| Crystal | Symmetry | Method | Volume [Å³ per atom] |
|---|---|---|---|
| rhombohedral GaIn3O6 | R3 | GGA-PBEsol | 11.9 |